DFT results

compound, method, remark, Em of the Te–vacancy complex on Ag sites [eV]
tellurium diffusion in bulk face-centered cubic silver, PBEsol, the same calculation in r2SCAN missed its lab check, 0.77